Computed values

r²SCAN predicts that CuAu6Al3 in P2_1/m has an Au–Al nearest-neighbor distance of 2.54 Å and a Cu–Au nearest-neighbor distance of 2.60 Å.

r²SCAN gives Sr3MoN4 in Pmn2_1 a modulus of rigidity of 15.0 GPa, an E-modulus of 42.3 GPa, a ν of 0.41, a density of 4.47 g/cc, a bulk modulus of 73.1 GPa and a universal anisotropy index A^U of 12.

r²SCAN predicts that Cs3Tl2PuO6 in C2/m has a volume per atom of 22.1 Å^3/atom.

r2SCAN+rVV10 gives Ca4AsBr5 in C2/m an effective electron mass in the b direction of 0.33 mₑ, an effective electron mass in the c direction of 0.42 mₑ and an electron effective mass m* parallel to the reciprocal axis a* of 5.2 mₑ.

r²SCAN gives TiMnFe4 in F-43m a Js of 1.71 T and a P(EF) of 69 %.

r2SCAN+rVV10 predicts that KNaPo in Pnma has a n(K 3p) per atom summed over filled states of 6.0, a mean energy of the filled potassium 3p states measured from the valence band edge of -13.92 eV, a n(Po 6p) per atom summed over filled states of 5.3 and a mean energy of the filled polonium 6p states measured from the valence band edge of -0.82 eV.

r2SCAN+rVV10 gives Si3CCl7 in C2/c a volume per atom of 24.5 Å^3/atom.

r2SCAN+U gives Ba2YCu2InO7 in P4/mmm a n(Ba 5p) per atom summed over filled states of 5.9, a mean energy of the filled barium 5p states measured from the valence band edge of -10.75 eV, a n(Y 4d) per atom summed over filled states of 1.2, a mean energy of the filled yttrium 4d states measured from the valence band edge of -3.40 eV, a n(Cu 3d) per atom summed over filled states of 9.2 and a mean energy of the filled copper 3d states measured from the valence band edge of -3.91 eV.

r²SCAN gives Ca4Al in Ibam a mean Bader effective charge QB of Ca of 0.77 e and a mean Bader effective charge QB of Al of -2.81 e.

r2SCAN+rVV10 shifted to the HSE06 gap gives MoO2(HPO4)·H2O in P2_1/m a direct absorption edge (α = 1 μm⁻¹) of 4.85 eV, a calculated optical absorption onset relative to Eg of 0.19 eV, a direct absorption edge (α = 10 μm⁻¹) of 4.92 eV, an optical absorption coefficient for vertical transitions at a wavelength of 589 nm of 0.00 per μm and a limiting efficiency of a 0.5-micrometre-thick solar cell based on the direct absorption spectrum of 0.0 %.

r2SCAN+rVV10 predicts that Y3BiSe6 in P2_1/m has a mean Bader basin volume V_Bader of Y of 15.3 Å3, a mean Bader basin volume V_Bader of Bi of 23.4 Å3 and a mean Bader basin volume V_Bader of Se of 33.3 Å3.

r²SCAN gives Sc2Ru2Ga in Immm an optical dielectric constant (real part, 633 nm) of 2.7 and an imaginary part of the relative permittivity at 633 nm of 20.

r²SCAN predicts that tetragonal tungsten bronze Ba3TiNb4O15 has a hole effective mass along the c axis of 1.2 mₑ.

r²SCAN predicts that Cu4Zn5Si in C2/m has a reflectance (λ = 450 nm) of 64 %, a reflectance (λ = 550 nm) of 68 %, a reflectance (λ = 633 nm) of 70 % and a reflectance (λ = 650 nm) of 71 %.

r²SCAN predicts that Na3Pu3TeS8 in R-3m has a magnetic moment at the Pu site of 4.74 μB and a magnetic moment at the Te site of 0.03 μB.

r²SCAN predicts that YPd3Ga2 in P6_3/mmc has a n(Y 4d) per atom summed over filled states of 1.9, a normalized first moment of the occupied Y 4d projected density of states about EF of -2.77 eV, a n(Pd 4d) per atom summed over filled states of 9.3, a normalized first moment of the occupied Pd 4d projected density of states about EF of -3.56 eV, a n(Ga 4s) per atom summed over filled states of 1.2 and a normalized first moment of the occupied Ga 4s projected density of states about EF of -6.92 eV.